DFT results

Crystal & Space group & Case & Theory & Remark & Result \\
\hline
wurtzite AlN & P63mc & Ga on Al's site next to interstitial N, charge +1, spin 1, about Cs symmetry, nucleus: N with 3 Al at 1.87 to 1.91 Å and 1 Ga at 1.89 Å, 2.85 Å from the atom with the most spin, mean of 2 alike & r²SCAN on HSE06 geometries & in a test radical the isotropic part was over 25% off the all-electron value & ¹⁴N isotropic hyperfine coupling constant 3.45 MHz; nitrogen-14 anisotropic hyperfine parameter (A∥ − a)/2 1.03 MHz \\
wurtzite GaN & P63mc & F on N's site next to P on N's site, charge +1, spin 1/2, about C1 symmetry, nucleus: N with 4 Ga at 1.92 to 1.96 Å, 3.43 Å from the atom with the most spin, mean of 2 alike & r²SCAN on HSE06 geometries & this charge is never the stable one; in a test radical the isotropic part was over 25% off the all-electron value & ¹⁴N isotropic hyperfine coupling constant 20.6 MHz; nitrogen-14 anisotropic hyperfine parameter (A∥ − a)/2 2.97 MHz \\
zinc blende BN & - & Co replacing B (Co$_{\mathrm{B}}$), charge 0, spin 1, about Cs symmetry, nucleus: N with 3 B at 1.51 to 1.53 Å and 1 Co at 1.79 Å, 1.79 Å from the atom with the most spin & DD-PBE0 on HSE06 geometries & - & ¹⁴N isotropic hyperfine coupling constant 4.47 MHz; nitrogen-14 anisotropic hyperfine parameter (A∥ − a)/2 3.06 MHz; ¹⁴N nuclear quadrupole coupling constant -1.27 MHz; site spin magnetisation (Voronoi-cell integration) 0.101 electrons \\